Calculated properties

We ran PBEsol + transition-state theory with r2SCAN vibrations on Ni_Al–V_Al defect complex in Al3Ni (space group Pnma) (remark: the same calculation in r2SCAN missed its lab check on diffusion in compounds; its lowest form is Ni vacancy plus 2 × Ni on Al's site; a lower path may exist) and found that its log10(D_defect,a / cm² s⁻¹) at 300 °C is -11.3.